First-principles data

We ran r2SCAN on HSE06 geometries on S on C's site next to S on C's site in C [Fd-3m] (charge -1, spin 1/2, about Cs symmetry, nucleus: C with 2 C at 1.48 Å and 2 S at 1.66 to 1.92 Å, 1.66 Å from the atom with the most spin, mean of 2 alike) (remark: in a test radical the isotropic part was over 25% off the all-electron value) and found that its isotropic ¹³C hyperfine coupling a is 27.8 MHz and its axial ¹³C hyperfine coupling b (A∥ = a + 2b) is 11.1 MHz.